Computed values

We ran r²SCAN with HSE06 band edges on silicon on the gallium site (Si_Ga) in Ga4MgO7 (C2/c) (frac. coords [0.15, 0.08, 0.83], Wyckoff symbol 8f) and found that its charge-state transition level (1+/0) referenced to the VBM is 4.47 eV and its charge-state transition level (1+/0) under the CBM is 0.04 eV.
We ran r²SCAN with HSE06 band edges on interstitial Li in moganite (SiO2) (C2/c) (in the growth that favours it most) (remark: further charges may be stable) and found that its defect formation energy at mid-gap is -0.47 eV.
We ran r²SCAN on an electron trapped by its own lattice distortion in SnBeAsP (I212121) (remark: no self-trapped carrier was found) and found that its energy gain upon self-trapping is 0.00 eV.
When a dilute Mg solute in L10 MnIr (P4/mmm) is calculated with r²SCAN (remark: it replaces Mn; with a chemical potential of -0.91 eV for the replaced atom), the heat of solution ΔH_sol from the pure element is -0.13 eV.
When a vacant aluminum site (Va_Al) in Al2CS (I-42d) is calculated with r²SCAN with HSE06 band edges (remark: further charges may be stable), the charge-state transition level (3+/2+) referenced to the VBM is 0.43 eV, the charge-state transition level (3+/2+) under the CBM is 2.10 eV, the charge-state transition level (2+/1+) referenced to the VBM is 1.01 eV, the charge-state transition level (2+/1+) under the CBM is 1.52 eV, the charge-state transition level (1+/1-) referenced to the VBM is 1.20 eV and the charge-state transition level (1+/1-) under the CBM is 1.33 eV.
We ran HSE on a neutral vacant oxygen site (Va_O) in germania (rutile, net charge 0) (remark: this method missed its lab check) and found that its formation energy referenced to half an isolated O2 molecule is 4.91 eV.
We ran r²SCAN with HSE06 band edges on Cl on S's site in Cu10Te4S13 (Cm) (site 4b at 0.37 0.37 0.52) (remark: further charges may be stable) and found that its number of unpaired electrons per defect of charge 0 is 1 and its number of unpaired electrons per defect of charge -1 is 0.00.
We ran r²SCAN on a learned potential's paths on Va_Cu migration in copper zinc silicon sulfide (Pmn21) (ion charge: 1, path: the easiest that leads in all three directions) and found that its activation energy for migration in all three dimensions is 1.33 eV.